ordered Ge0.25Si0.75 (space group P-4m2), Sb substitutional on Si, chemically ordered alloy, 2g lattice site, coordination shell of 2 Si and 2 Ge with mean radius 2.38 Å by DFT-HSE06 => nearest-neighbour Sb–Si distance, charge state +1 2.56 Å, Sb dopant offset from the lattice site at q = +1 0.01 Å
4H-silicon carbide (space group P6_3mc), Sb substitutional on C, Wyckoff 2b site, 4-fold coordinated by Si, mean neighbour distance 1.88 Å by DFT-HSE06 => nearest-neighbour Sb–Si distance, charge state 0 2.32 Å, Sb dopant offset from the lattice site at q = 0 0.03 Å